Computed values

When tetragonal thorium nitride iodide (space group P4/nmm) (gap: G0W0, wavelength: 589, thickness: 500) is calculated with r²SCAN with independent particles and G0W0's gap, at 589 nm, the refractive index at 589 nm, if that lies below the direct gap is 2.38 and the birefringence at 589 nm, if that lies below the direct gap is 0.105.

We ran r²SCAN with independent particles and HSE06's gap, at 589 nm on triclinic Cs1 Ge1 H3 K4 N2 O3 (space group P1) (gap: HSE06, wavelength: 589, thickness: 500) and found that its refractive index at 589 nm, if that lies below the direct gap is 1.72 and its birefringence at 589 nm, if that lies below the direct gap is 0.028.

When Wadsley–Roth Nb9VO25 (gap: HSE06, wavelength: 589, thickness: 500) is calculated with r²SCAN with independent particles and HSE06's gap, at 589 nm, the refractive index at 589 nm, if that lies below the direct gap is 2.31 and the birefringence at 589 nm, if that lies below the direct gap is 0.057.

When Tl2Ge2S5 (space group C2/c) (gap: HSE06, wavelength: 589, thickness: 500) is calculated with r²SCAN with independent particles and HSE06's gap, at 589 nm, the refractive index at 589 nm, if that lies below the direct gap is 2.56 and the birefringence at 589 nm, if that lies below the direct gap is 0.007.

When orthorhombic Nb1 O5 V1 (space group Pnma) (gap: HSE06, wavelength: 589, thickness: 500) is calculated with r²SCAN with independent particles and HSE06's gap, at 589 nm, the refractive index at 589 nm, if that lies below the direct gap is 2.23 and the birefringence at 589 nm, if that lies below the direct gap is 0.025.

We ran r²SCAN with independent particles and HSE06's gap, at 589 nm on monoclinic Ce1 Na8 O12 Zr3 (space group C2) (gap: HSE06, wavelength: 589, thickness: 500) and found that its refractive index at 589 nm, if that lies below the direct gap is 1.83 and its birefringence at 589 nm, if that lies below the direct gap is 0.090.